h-BN in P63/mmc, Mg on B's site next to a vacancy of N, at the measured lattice, charge -1, spin 1/2, about Cs symmetry / DFT-HSE06 / net spin on all the B atoms 0.75 electrons / net spin on all the Mg atoms 0.09 electrons / net spin on all the N atoms 0.16 electrons